Simulation summary

| Compound | Symmetry | Case | Method | Remark | Result | measured |
|---|---|---|---|---|---|---|
| GeHfMo | Pnma, no. 62 | - | DFT (PBEsol) | - | total magnetic moment per atom 0.00 μB per atom | - |
| y-YDS | - | - | DFT (r2SCAN) | - | calculated energy band gap 6.00 eV | - |
| Co2Ga4Tc | R-3m, no. 166 | - | DFT (r2SCAN) | the magnetic order is undecided | maximum magnetic moment on an individual atom 1.09 μB; net magnetization 0.00 T; modulus of the electron spin polarization P(E_F) 0.00 %; energy gain of the FM state over the most stable alternative spin configuration -5 meV per magnetic atom | - |
| In2V2O7 | C2/m | - | hybrid DFT (HSE06) | - | calculated min. direct gap 2.52 eV; mass per unit volume 5.05 g/cm³; decomposition energy ΔE_d (compound minus competing phases) 17 meV/atom | - |
| beta-gallium monosulfide | - | - | hybrid DFT (HSE06) | - | free-standing single-layer band gap calculated with the HSE06 hybrid functional 3.29 eV | - |
| GaNi3Pr2 | Imm2, no. 44 | - | DFT (r2SCAN) | - | volume 19.5 Å³ per atom | - |
| Hf3S | Cmcm | (170) surface | DFT (r2SCAN) | - | E_vac − E_F 3.76 eV | - |
| Ca2Cu12Zn5 | R-3m, no. 166 | - | DFT (r2SCAN) | - | G-modulus 41 GPa; Young's modulus 109 GPa | - |
| CuMg2InSe4 | Cm | - | the study of doping limits (r2SCAN+rVV10, against HSE06's band edges) | - | n-type Fermi-level limit below E_C -0.21 eV; Fermi-level limit for hole doping, measured upward from the top of the valence band 0.30 eV | - |
| BaBi2O4 | C2/m, no. 12 | barium-site lutetium (Lu_Ba) | a hydrogen-like model (on r2SCAN+rVV10's band mass) | a hydrogen-like estimate | donor ionisation energy E_C − E_D calculated with HSE06 0.03 eV; ionisation energy of the defect's deepest level with respect to the nearer band edge (HSE06) 0.03 eV | - |
| AuNb6Re | Pm-3, no. 200 | - | DFT (r2SCAN) | - | formation enthalpy -0.18 eV/atom | - |
| CdI2-type nickel ditelluride | - | - | r2SCAN+rVV10 | - | mass per unit volume 7.66 g/cm³; decomposition energy ΔE_d (compound minus competing phases) -22 meV/atom; cohesive energy of the solid 3.52 eV/atom; density of states at the Fermi energy 0.51 per eV per atom | density 7.35 g/cm³ (melonite, average value) |
| K3Mg2F7 | I4/mmm | - | r2SCAN+rVV10 | - | mass per unit volume 3.04 g/cm³; decomposition energy ΔE_d (compound minus competing phases) 0 meV/atom; cohesive energy of the solid 4.57 eV/atom | - |
| C2LiO6Y | I-42d, no. 122 | - | hybrid DFT (HSE06) | - | calculated min. direct gap 7.07 eV; calculated band gap in the presence of spin-orbit coupling 6.97 eV | - |
| Ca2Na3O6Ta | Fddd, no. 70 | (103) surface plane | DFT (r2SCAN) | - | specific surface energy 0.80 J/m2 | - |
| SrPd2As2 | I4/mmm | (103) surface | r2SCAN+rVV10 | - | E_vac − E_F 3.82 eV | - |
| Ca3Ge4Ir4 | I-43m, no. 217 | (110) surface plane | DFT (PBEsol) | - | specific surface energy 1.39 J/m2 | - |
| beta-NaFeO2-type LISe | - | (100) surface plane | r2SCAN+rVV10 | - | specific surface energy 0.55 J/m2 | - |
| IrLaSb | Pnma, no. 62 | - | DFT (r2SCAN) | - | volume 23.4 Å³ per atom | - |
| stannite-type CuGaSe4Zn2 | - | (110) surface plane | r2SCAN+rVV10 | - | semilocal EA 4.27 eV; ionisation potential from a semi-local functional 5.35 eV | - |
| AsS3Tm4 | Pm-3m, no. 221 | - | r2SCAN+rVV10 | 4f moments left out | total magnetic moment per atom 0.00 μB per atom | - |
| GeSiZr | Cmcm, no. 63 | (021) surface plane | RPBE | on (021), next to Si and Zr | RPBE energy barrier for dissociative chemisorption of H2(g) 0.58 eV; RPBE transition-state energy for H2 dissociation 0.58 eV | - |
| SrCd2 | Imma | - | DFT (r2SCAN) | - | G-modulus 15 GPa; Young's modulus 40 GPa | - |
| O4Ti2V | C2/m, no. 12 | - | r2SCAN+U | - | net magnetization 0.00 T; energy gain of the FM state over the most stable alternative spin configuration -129 meV per magnetic atom | - |